With PBEsol on HSE06 geometries, we obtain for Hf on In's site next to Zn on In's site in bixbyite In2O3 in Ia-3 (charge +1, spin 1/2, on the In site with 6 O at a mean 2.19 Å and the In site with 6 O at a mean 2.19 Å, about C1 symmetry, nucleus: In with 6 O at 2.12 to 2.43 Å, 2.43 Å from the atom with the most spin) (remark: a lower, rearranged state exists; the isotropic part lacks core polarization) an isotropic ¹¹⁵In hyperfine coupling a of -96.5 MHz and an axial ¹¹⁵In hyperfine coupling b (A∥ = a + 2b) of 1.48 MHz.